* HfGe5N8 (F-43m): hybrid DFT (HSE06) (remark: doubtful: it includes the strain energy of another functional's geometry) enthalpy of mixing ΔH$_{mix}$ from the Fd-3m end members Ge$_3$N$_4$ and Hf$_3$N$_4$ 108.3 meV/atom
* rhombohedral Hf$_3$Ge$_3$N$_8$ (R-3m, rhombohedral): hybrid DFT (HSE06) (remark: doubtful: it includes the strain energy of another functional's geometry) enthalpy of mixing ΔH$_{mix}$ from the Fd-3m end members Ge$_3$N$_4$ and Hf$_3$N$_4$ 200.6 meV/atom